| Crystal | Case | Functional | Remark | Result |
|---|---|---|---|---|
| an O vacancy with added H near the interface of amorphous HfO2 on amorphous Al2O3 | 0.1 Å into the amorphous Al2O3 from interface 1 | HSE06 hybrid DFT | one site in one model; one charge is only metastable; the glass itself may hold the carrier; this method missed its lab check | thermodynamic transition level ε(+1/0) relative to the valence band maximum of amorphous HfO$_2$ 5.66 eV |
| O-deficient site (V_O) with 2 H added, close to the a-HfO$_2$/a-SiO$_2$ interface | 5.5 angstroms inside the HfO$_2$ (amorphous) from interface 1 | HISS | one site in one model; a metastable level in HSE06; the passivant doesn't stay bonded at the defect; the same calculation in HSE06 missed its lab check | thermodynamic transition level ε(+4/+3) relative to the valence band maximum of amorphous HfO$_2$ 4.52 eV; thermodynamic transition level ε(+3/+2) relative to the valence band maximum of amorphous HfO$_2$ 2.39 eV |
| interstitial O atom close to the interface of amorphous HfO$_2$ with single-layer WSe$_2$ | 0.2 Å into the monolayer WSe2 from interface 1, bonded to 1 Hf + 1 Se at charge 0, bonded to 3 Hf at charge -2 | HSE06+D3(BJ) | one site in one model; one charge is only metastable; the defect moves or rebonds away from this site; not converged with the cell's size; its depth differs with its charge; this method missed its lab check | thermodynamic transition level ε(-1/-2) relative to the valence band maximum of amorphous HfO$_2$ 1.08 eV; E$_c$ − E(-1/-2), amorphous HfO$_2$ 4.48 eV |